We ran r2SCAN meta-GGA on Zr$_{3}$N$_{4}$ (Fd-3m) (carriers: electrons, per-atom: 0.1) and found that its SC transition temperature (r2SCAN, electron-doped, 0.1 e⁻/atom) is 13.4 K, its anisotropic T$_{c}$ at a doping of 0.1 electrons per atom (r2SCAN) is 22.2 K, its EPC constant λ at an n-type doping level of 0.1 electrons/atom (r2SCAN) is 0.68 and its logarithmic moment ω$_{log}$ of the r2SCAN Eliashberg spectral function at a doping level of 0.1 e⁻/atom is 38.8 meV. When Ge2Si (P42/ncm) (carriers: electrons, per-atom: 0.1) is calculated with r2SCAN meta-GGA, the SC transition temperature (r2SCAN, electron-doped, 0.1 e⁻/atom) is 4.2 K, the anisotropic T$_{c}$ at a doping of 0.1 electrons per atom (r2SCAN) is 4.3 K, the EPC constant λ at an n-type doping level of 0.1 electrons/atom (r2SCAN) is 0.70 and the logarithmic moment ω$_{log}$ of the r2SCAN Eliashberg spectral function at a doping level of 0.1 e⁻/atom is 12.1 meV. When RaSnSeS2 (Pnma) (carriers: electrons, per-atom: 0.1) is calculated with r2SCAN meta-GGA, the SC transition temperature (r2SCAN, electron-doped, 0.1 e⁻/atom) is 15.5 K, the anisotropic T$_{c}$ at a doping of 0.1 electrons per atom (r2SCAN) is 15.8 K, the EPC constant λ at an n-type doping level of 0.1 electrons/atom (r2SCAN) is 1.76 and the logarithmic moment ω$_{log}$ of the r2SCAN Eliashberg spectral function at a doping level of 0.1 e⁻/atom is 9.0 meV. When Al$_{4}$Si$_{4}$C$_{7}$ (R-3m) (carriers: electrons, per-atom: 0.1) is calculated with r2SCAN meta-GGA, the SC transition temperature (r2SCAN, electron-doped, 0.1 e⁻/atom) is 13.6 K, the anisotropic T$_{c}$ at a doping of 0.1 electrons per atom (r2SCAN) is 19.5 K, the EPC constant λ at an n-type doping level of 0.1 electrons/atom (r2SCAN) is 0.78 and the logarithmic moment ω$_{log}$ of the r2SCAN Eliashberg spectral function at a doping level of 0.1 e⁻/atom is 27.8 meV. When chalcopyrite InAlAs$_{2}$ (I-42d) (carriers: electrons, per-atom: 0.1) is calculated with r2SCAN meta-GGA (remark: the doped crystal may be unstable), the SC transition temperature (r2SCAN, electron-doped, 0.1 e⁻/atom) is 6.1 K, the anisotropic T$_{c}$ at a doping of 0.1 electrons per atom (r2SCAN) is 6.5 K, the EPC constant λ at an n-type doping level of 0.1 electrons/atom (r2SCAN) is 0.84 and the logarithmic moment ω$_{log}$ of the r2SCAN Eliashberg spectral function at a doping level of 0.1 e⁻/atom is 11.1 meV. We ran r2SCAN meta-GGA on 2H-SiC (carriers: electrons, per-atom: 0.1) and found that its SC transition temperature (r2SCAN, electron-doped, 0.1 e⁻/atom) is 8.8 K, its anisotropic T$_{c}$ at a doping of 0.1 electrons per atom (r2SCAN) is 9.4 K, its EPC constant λ at an n-type doping level of 0.1 electrons/atom (r2SCAN) is 0.56 and its logarithmic moment ω$_{log}$ of the r2SCAN Eliashberg spectral function at a doping level of 0.1 e⁻/atom is 44.9 meV. As measured, SiC (phase not stated) has a superconducting temperature of 1.5 K (heavily aluminium-doped). When chalcopyrite GaAlAs2 (I-42d) (carriers: electrons, per-atom: 0.1) is calculated with r2SCAN meta-GGA, the SC transition temperature (r2SCAN, electron-doped, 0.1 e⁻/atom) is 3.4 K, the anisotropic T$_{c}$ at a doping of 0.1 electrons per atom (r2SCAN) is 3.5 K, the EPC constant λ at an n-type doping level of 0.1 electrons/atom (r2SCAN) is 0.65 and the logarithmic moment ω$_{log}$ of the r2SCAN Eliashberg spectral function at a doping level of 0.1 e⁻/atom is 11.8 meV. When Hf$_{2}$ZrN$_{4}$ (Fd-3m) (carriers: electrons, per-atom: 0.1) is calculated with r2SCAN meta-GGA, the SC transition temperature (r2SCAN, electron-doped, 0.1 e⁻/atom) is 10.5 K, the anisotropic T$_{c}$ at a doping of 0.1 electrons per atom (r2SCAN) is 17.9 K, the EPC constant λ at an n-type doping level of 0.1 electrons/atom (r2SCAN) is 0.64 and the logarithmic moment ω$_{log}$ of the r2SCAN Eliashberg spectral function at a doping level of 0.1 e⁻/atom is 36.1 meV. We ran r2SCAN meta-GGA on Ge$_{7}$Si (P6$_{3}$mc) (carriers: electrons, per-atom: 0.1) and found that its SC transition temperature (r2SCAN, electron-doped, 0.1 e⁻/atom) is 1.1 K, its anisotropic T$_{c}$ at a doping of 0.1 electrons per atom (r2SCAN) is 1.1 K, its EPC constant λ at an n-type doping level of 0.1 electrons/atom (r2SCAN) is 0.48 and its logarithmic moment ω$_{log}$ of the r2SCAN Eliashberg spectral function at a doping level of 0.1 e⁻/atom is 12.3 meV. We ran r2SCAN meta-GGA on 2H-SnS2 (P-3m1) (carriers: electrons, per-atom: 0.1) and found that its SC transition temperature (r2SCAN, electron-doped, 0.1 e⁻/atom) is 18.9 K, its anisotropic T$_{c}$ at a doping of 0.1 electrons per atom (r2SCAN) is 19.2 K, its EPC constant λ at an n-type doping level of 0.1 electrons/atom (r2SCAN) is 1.16 and its logarithmic moment ω$_{log}$ of the r2SCAN Eliashberg spectral function at a doping level of 0.1 e⁻/atom is 17.5 meV. We ran r2SCAN meta-GGA on HfZr$_{2}$N$_{4}$ (Imma) (carriers: electrons, per-atom: 0.1) and found that its SC transition temperature (r2SCAN, electron-doped, 0.1 e⁻/atom) is 5.8 K, its anisotropic T$_{c}$ at a doping of 0.1 electrons per atom (r2SCAN) is 7.2 K, its EPC constant λ at an n-type doping level of 0.1 electrons/atom (r2SCAN) is 0.54 and its logarithmic moment ω$_{log}$ of the r2SCAN Eliashberg spectral function at a doping level of 0.1 e⁻/atom is 35.0 meV. We ran r2SCAN meta-GGA on orthorhombic GeS (carriers: electrons, per-atom: 0.1) and found that its SC transition temperature (r2SCAN, electron-doped, 0.1 e⁻/atom) is 15.7 K, its anisotropic T$_{c}$ at a doping of 0.1 electrons per atom (r2SCAN) is 16.0 K, its EPC constant λ at an n-type doping level of 0.1 electrons/atom (r2SCAN) is 1.47 and its logarithmic moment ω$_{log}$ of the r2SCAN Eliashberg spectral function at a doping level of 0.1 e⁻/atom is 10.8 meV. We ran r2SCAN meta-GGA on CaAl$_{2}$As$_{2}$ (R-3m) (carriers: electrons, per-atom: 0.1) and found that its SC transition temperature (r2SCAN, electron-doped, 0.1 e⁻/atom) is 0.3 K, its anisotropic T$_{c}$ at a doping of 0.1 electrons per atom (r2SCAN) is 0.3 K, its EPC constant λ at an n-type doping level of 0.1 electrons/atom (r2SCAN) is 0.35 and its logarithmic moment ω$_{log}$ of the r2SCAN Eliashberg spectral function at a doping level of 0.1 e⁻/atom is 16.1 meV.